With r2SCAN+rVV10, we obtain for the point defect H_{Se} in alpha-germanium(II) selenide a shortest H–Ge separation, defect charge +1 of 1.77 angstrom, a H displacement from the ideal lattice site, charge state +1 of 1.00 angstrom, a shortest H–Ge separation, defect charge -1 of 1.67 angstrom and a H displacement from the ideal lattice site, charge state -1 of 1.29 angstrom.